| formula | space group | system | functional | result | measured |
|---|---|---|---|---|---|
| FeCo3O8 | Immm | - | r2SCAN | density 5.81 g/cm³; energy above the convex hull of competing phases 19 meV atom⁻¹; cohesive energy 4.64 eV/atom; DOS(E_F) 0.31 per eV per atom | - |
| Ge2SiO6 | C2/c | - | r2SCAN | shear modulus of elasticity 20 GPa; Young's modulus (Y) 49 GPa | - |
| Zr6N | P-31m | (2-1-12) facet | r2SCAN | surface energy σ 1.93 J/m2 | - |
| NdSiS3 | P21/c | - | the study of doping limits (r2SCAN, against HSE06's band edges) | n-type doping limit below the CBM 0.74 eV | - |
| CoAl2O4 | Fd-3m | - | r2SCAN | cell volume per atom 9.5 A^3/atom | - |
| BeAlSiO5H | P21/c | - | r2SCAN | density 3.09 g/cm³; energy above the convex hull of competing phases -3 meV atom⁻¹; cohesive energy 5.97 eV/atom | density 3.1 g/cm³ (euclase, monoclinic) |
| Zr5Zn4 | P63/mcm | - | r2SCAN | density 6.92 g/cm³; energy above the convex hull of competing phases 55 meV atom⁻¹; cohesive energy 4.05 eV/atom; DOS(E_F) 0.68 per eV per atom | - |
| Heusler SnNi2Li | - | (110) facet, non-spin-polarized | r2SCAN | E_vac − E_F 4.16 eV | - |
| Al2SiO5 | Pnnm | - | HSE06 | calculated bandgap 6.83 eV | band gap 9.2 eV (andalusite, 300 K, normal-incidence specular reflectance) |
| Al2CuMn | P4/mmm | (102) facet | r2SCAN | surface energy σ 1.36 J/m2 | - |
| MgAg2GeSe4 | I-4 | - | r2SCAN+rVV10 | static dielectric constant κ 9.7 | - |
| BeHg3Te4 | P-43m | - | HSE06 | calculated minimum direct energy gap 0.92 eV; calculated E_g (with SOC) 0.62 eV | - |